First-principles data

DFT (r2SCAN) run on trigonal Al3Ni2 (space group P-3m1), Rh diffusing by the vacancy mechanism, on Al's site, paired with a vacancy of Al (remark: this method missed its lab check) finished: activation energy of diffusion at a fixed vacancy concentration = 1.01 eV
RPBE on r2SCAN geometries run on orthorhombic TiSi2 (titanium disilicide) (space group Cmcm), Mn diffusing by the vacancy mechanism, on Ti's site, paired with a vacancy of Ti, axes a < c < b (remark: the same calculation in r2SCAN missed its lab check; an upper bound) finished: activation energy of diffusion at a fixed vacancy concentration = 4.14 eV
DFT (r2SCAN) run on Ru2Al3 (space group I4/mmm), Be migration by the vacancy mechanism, on Ru's site, paired with a vacancy of Ru (remark: this method missed its lab check) finished: activation energy of diffusion at a fixed vacancy concentration = 2.87 eV
optB86b-vdW on r2SCAN geometries run on tetragonal Ti2N (dititanium nitride) (space group P4_2/mnm), K diffusing by the vacancy mechanism, on Ti's site, paired with a vacancy of Ti (remark: the same calculation in r2SCAN missed its lab check) finished: activation energy of diffusion at a fixed vacancy concentration = 1.47 eV
DFT (r2SCAN) run on trigonal Ta2N (tantalum heminitride) (space group P-31m), Hf diffusing by the vacancy mechanism, on Ta's site, paired with a vacancy of Ta (remark: this method missed its lab check) finished: activation energy of diffusion at a fixed vacancy concentration = 3.69 eV
PBEsol on r2SCAN geometries run on RuAl (space group Pm-3m), Sb migration by the vacancy mechanism, on Al's site, paired with a vacancy of Al (remark: the same calculation in r2SCAN missed its lab check; a structure wasn't relaxed in its final electronic state; the vacancy wasn't relaxed in its final electronic state) finished: activation energy of diffusion at a fixed vacancy concentration = 3.15 eV
DFT (r2SCAN) run on tetragonal NbAl3 (niobium trialuminide) (space group I4/mmm), Ga diffusing by the vacancy mechanism, on Al's site, paired with a vacancy of Al (remark: this method missed its lab check) finished: activation energy of diffusion at a fixed vacancy concentration = 1.12 eV
PBEsol on r2SCAN geometries run on hexagonal NbSi2 (niobium disilicide) (space group P6_222), Mg diffusing by the vacancy mechanism, on Si's site, paired with a vacancy of Si (remark: the same calculation in r2SCAN missed its lab check) finished: activation energy of diffusion at a fixed vacancy concentration = 0.79 eV
DFT (r2SCAN) run on hexagonal NbN (niobium mononitride) (space group P-6m2), K diffusing by the vacancy mechanism, on Nb's site, paired with a vacancy of Nb (remark: this method missed its lab check; a structure wasn't relaxed in its final electronic state) finished: activation energy of diffusion at a fixed vacancy concentration = 2.25 eV
PBEsol on r2SCAN geometries run on cubic AlIr (space group Pm-3m), vanadium diffusing by the vacancy mechanism, on Ir's site, paired with a vacancy of Ir (remark: the same calculation in r2SCAN missed its lab check; an upper bound) finished: activation energy of diffusion at a fixed vacancy concentration = 4.87 eV
optB86b-vdW on r2SCAN geometries run on cubic AlOs (space group Pm-3m), Y diffusing by the vacancy mechanism, on Al's site, paired with a vacancy of Al (remark: the same calculation in r2SCAN missed its lab check; an upper bound) finished: activation energy of diffusion at a fixed vacancy concentration = 3.37 eV
DFT (r2SCAN) run on cubic AlMo3 (space group Pm-3n), Nb diffusing by the vacancy mechanism, on Mo's site, paired with a vacancy of Mo (remark: this method missed its lab check; an upper bound) finished: activation energy of diffusion at a fixed vacancy concentration = 3.48 eV
RPBE on r2SCAN geometries run on orthorhombic RhSi (rhodium monosilicide) (space group Pnma), Pd diffusing by the vacancy mechanism, on Rh's site, paired with a vacancy of Rh, axes b < a < c (remark: the same calculation in r2SCAN missed its lab check; an upper bound) finished: activation energy of diffusion at a fixed vacancy concentration = 2.57 eV
RPBE on r2SCAN geometries run on HfB2 (space group P6/mmm), Be migration by the vacancy mechanism, on Hf's site, paired with a vacancy of Hf (remark: the same calculation in r2SCAN missed its lab check; may not be converged with the cell's size) finished: activation energy of diffusion at a fixed vacancy concentration = 4.45 eV
RPBE on r2SCAN geometries run on cubic RuSi (ruthenium monosilicide) (space group Pm-3m), La diffusing by the vacancy mechanism, on Si's site, paired with a vacancy of Si (remark: the same calculation in r2SCAN missed its lab check) finished: activation energy of diffusion at a fixed vacancy concentration = 1.29 eV
DFT (r2SCAN) run on cubic TiRu (space group Pm-3m), Ga diffusing by the vacancy mechanism, on Ti's site, paired with a vacancy of Ti (remark: this method missed its lab check; an upper bound) finished: activation energy of diffusion at a fixed vacancy concentration = 2.82 eV